{"formula": "cubic La1 Rh1 Se1", "sg": "P213, #198", "xc": "r2SCAN+rVV10", "heat of formation [eV atom⁻¹]": -1.24}
{"formula": "orthorhombic Ag1 Na2 Tl1", "sg": "Cmcm, #63", "xc": "DFT-r2SCAN", "density [g/cm^3]": 5.80, "decomposition energy (negative if stable) [meV atom⁻¹]": 66, "cohesive energy of the solid [eV atom⁻¹]": 1.83, "DOS at EF [per eV per atom]": 0.40}
{"formula": "B2 PtAl", "sg": "Pm-3m", "xc": "DFT-r2SCAN", "net spin moment [Bohr magnetons per atom]": 0.00}
{"formula": "rhombohedral F6 In1 K1 Rb2", "sg": "R3, #146", "xc": "DFT-r2SCAN", "net spin moment [Bohr magnetons per atom]": 0.00}